According to transition-state theory on optB88-vdW//r2SCAN+rVV10, the reaction HfCp(NMe2)3 → C11H22HfN3* + H* (by C-H scission; HfCp(NMe2)3 = (cyclopentadienyl)tris(dimethylamido)hafnium) at a full inhibitor layer of methanethiol (bound by MeSH → CH3S* + ½ H2; 8.1 per nm²), less one molecule per cell, on clean (110) surface of tungsten (1.48 nm² supercell, gas pressure 10 Pa) (remark: not checked against measurements; a product has no bond to the surface, and might desorb; an unconfirmed saddle; the reference layer relaxed to a lower form; with estimated vibrations) has a log10 of the reverse rate constant in s⁻¹ (250 °C) of 1.9.